DFT results

Crystal & System & Method & Result \\
\hline
the reactant complex of the gas-phase oxidative addition Ru(tmm)(CO)2 + SiH2Cl2 → Ru(SiH2Cl)(tmm)Cl(CO)2 & singlet; tmm: trimethylenemethane & ωB97X-D3(BJ) & distance between the Si and Cl atoms whose bond is broken in the reaction 2.07 Å; Mayer bond order of the Si–Cl bond broken in the reaction 1.14; Ru-Si internuclear distance for the bond formed in going from reactants to products 2.38 Å; Mayer bond order (MBO) of the Ru–Si bond created during the reaction 0.69; Ru-Cl internuclear distance for the bond formed in going from reactants to products 3.77 Å; Mayer bond order (MBO) of the Ru–Cl bond created during the reaction 0.03 \\
the transition state of the gas-phase ligand exchange NbCl5 + SiH3N(CH3)2 → Nb(N(CH3)2)Cl4 + SiH3Cl & singlet path & ωB97X-D3(BJ) & length of the forming Si–Cl bond 2.21 Å; Mayer bond order between the bond-forming Si and Cl atoms 0.76 \\
gaseous SiCl(NMe2)2 & name: chlorobis(dimethylamido)silicon & ωB97X-D3(BJ) & r(Si-Cl) 2.095 Å; shortest central atom–ligand distance d(Si–N) 1.712 Å; longest center-to-ligand Si–N distance 1.719 Å; smallest angle between Si–Cl and Si–N bonds at the same Si atom 106 degrees; largest angle subtended at Si by Cl and N 113 degrees; nitrogen–silicon–nitrogen angle 108 degrees \\
oxidative addition step Rh(acac)(CO) (g) + SiH$_2$Cl$_2$ (g) → Rh(SiH$_2$Cl)(acac)Cl(CO) (g) & acac: acetylacetonate & ωB97X-D3(BJ) & separation in the product of the silicon and chlorine atoms whose bond was cleaved 2.64 Å; Mayer's bond order for the ruptured silicon-chlorine bond in the reaction product 0.28; product Rh-Si bond length (bond formed by the reaction) 2.28 Å; Rh–Si Mayer bond order in the product (new bond) 0.93; product Rh-Cl bond length (bond formed by the reaction) 2.31 Å; Rh–Cl Mayer bond order in the product (new bond) 0.86 \\